Computed values

Compound & Symmetry & Case & Functional & Remark & Result \\
\hline
RuGa2 & P4/mmm & - & r2SCAN+SOC & - & atomic volume 16.7 Å3/atom \\
Nb$_{3}$MoN$_{4}$ & P$\bar{6}$m2 & (0001) in-plane biaxial strain of +0.5% & r2SCAN & - & density of states N(E) averaged over approximately E$_{F}$ ± 0.2 eV 0.273 states/eV per atom; ΔE vs. the undeformed cell 1.445 meV/atom; avg. in-plane stress (+ = tension) 3.659 GPa \\
ordered Sr$_{0.5}$Ca$_{0.5}$N$_{2}$ & C2 & P = 4 GPa & PET-OMAD-S (machine-learned potential) & - & atomic volume 13.0 Å3/atom \\
ZrSiS$_{4}$ & I4$_{1}$/amd & P = 1 GPa & HSE06 & - & unit cell dimension a 8.262 angstrom; c lattice constant 7.315 angstrom; ρ 3.293 g cm⁻³; mean nearest-neighbour distance 2.195 angstrom; min. S–1NN distance 2.105 angstrom; longest S–X distance (X = first-shell neighbor) 2.105 angstrom \\
VPd$_{2}$Cu & Fmmm & - & OFR2 & doubtful: it includes the strain energy of another functional's geometry & formation energy from the elements -0.21 eV atom⁻¹ \\
SrCa$_{3}$MgIn$_{3}$ & R3m & ordered R3m structure with 25% unlike-atom pairs & r2SCAN & - & ρ 3.985 g cm⁻³; mean nearest-neighbour distance 3.326 angstrom; unit cell dimension a 5.534 angstrom; c lattice constant 54.36 angstrom \\
CdAlNO & Pmc2$_{1}$ & - & r2SCAN & - & formation energy from the elements -1.52 eV atom⁻¹ \\
In2Al2PAs3 & Cmm2 & +3% biaxial strain in the (001) plane, other dimensions held & HSE06 & - & calculated bandgap 1.33 eV \\
Ca$_{6}$Tl$_{2}$O & Fm$\bar{3}$m & - & SevenNet-l3i5 (machine-learned potential) & - & formation energy from the elements -0.85 eV atom⁻¹ \\
EuCoZn$_{3}$ & Pm$\bar{3}$m & - & PBEsol & - & net spin moment 1.38 Bohr magnetons per atom \\
TlGaF$_{6}$ & R$\bar{3}$ & - & GLLB-SC & doubtful & hole conductivity effective mass (directional harmonic mean) 3.646 m_0 \\
Cd$_{3}$SnZnTe$_{5}$ & R3m & - & r2SCAN & - & calculated bandgap 0.00 eV \\
Sc$_{4}$Pd$_{5}$In & P4/mmm & - & r2SCAN+SOC & - & atomic volume 17.8 Å3/atom \\
ZrRuCoGe & P4/nmm & - & MACE-MPA-0 (machine-learned potential) & - & ΔE relative to the F$\bar{4}$3m configuration -36.22 meV/atom \\
Fe$_{3}$Co$_{3}$Cu$_{4}$ & P3m1 & - & r2SCAN+rVV10 & - & net spin moment 1.35 Bohr magnetons per atom \\
Rb$_{2}$K$_{2}$MgP$_{2}$ & R$\bar{3}$m & - & HSE06 & - & calculated minimum direct energy gap 1.289 eV \\